Simulation summary

Q: What does DFT (PBE) give for Ga3AlAs4 [Pm]?
A: The me* is 0.04 m_0.

Q: What does DFT (PBEsol) give for cubic zinc sulfate [F-43m]?
A: The me* is 0.51 m_0.

Q: What does mBJ give for SnGe2SiO8 [Imm2]?
A: The me* is 0.32 m_0.

Task: estimate the AM05 result for In5AlP6 [Cm].
Answer: me* 0.08 m_0

Task: estimate the DFT (r2SCAN) result for monoclinic Pb6S3SeTe2 [C2/m] (remark: doubtful).
Answer: me* 0.16 m_0

Task: estimate the DFT (r2SCAN) result for PbMgS2 [I4/mcm].
Answer: me* 0.29 m_0

Q: What does DFT (PBEsol) give for cubic Na6CdBr8 [Fm-3m]?
A: The me* is 0.38 m_0.

Q: What does DFT-LDA give for monoclinic Se3Cl2 [P21/c] (uniaxial ε_[100] = +2.4%, ε⊥ = 0) (remark: doubtful)?
A: The me* is 1.05 m_0.

Task: estimate the SCAN result for an ultrathin sheet of gold(I) chloride (remark: doubtful: the differences between the cells may be largely numerical noise or rounding).
Answer: me* 3.05 m_0

Task: estimate the DFT (PBE) result for monoclinic Y3AlO6 [Cm] (biaxially strained by -1.2% in the (001) plane).
Answer: me* 0.46 m_0

Task: estimate the PBE+rVV10L result for tetragonal CsTlFBr [P4mm].
Answer: me* 0.45 m_0

Q: What does DFT (PBEsol) give for rhombohedral Sb2FeGaO6 [R3] (remark: doubtful)?
A: The me* is 7.57 m_0.

Q: What does rev-vdW-DF2 give for orthorhombic SnZnO2 [Aem2]?
A: The me* is 0.64 m_0.

Task: estimate the DFT-LDA result for monoclinic Sn4Se5S3 [Cm] (uniaxial strain ∥ [001]: +3%) (remark: doubtful).
Answer: me* 0.46 m_0

Q: What does DFT (PBE) give for tetragonal K2NaScF6 [P4/mmm] (biaxially strained by -0.8% in the (110) plane) (remark: doubtful)?
A: The me* is 4.20 m_0.

Task: estimate the DFT (r2SCAN) result for triclinic TiSi2GeO8 [P-1] (at 16 GPa) (remark: doubtful).
Answer: me* 2.29 m_0